Calculated properties

RhFeNi$_{2}$O$_{6}$ [#146]; DFT-r2SCAN; unit-cell edge length a 4.985 Å; c 13.56 Å
Na$_{3}$Fe$_{3}$Se$_{6}$HO$_{23}$ [#1]; DFT-PBEsol; unit-cell edge length a 8.203 Å; b lattice parameter 8.787 Å; c 9.165 Å